DFT results

c-boron phosphide, under 3 GPa by PBEsol -> directionally averaged lattice thermal conductivity κL at room temperature 558.5 W m⁻¹ K⁻¹, direction-averaged lattice contribution to the thermal conductivity at room temperature with every element isotopically pure 630.7 W m⁻¹ K⁻¹ [experimental value: BP (zincblende, F-43m) at ambient pressure: thermal conductivity = 4.6 W/(cm K)]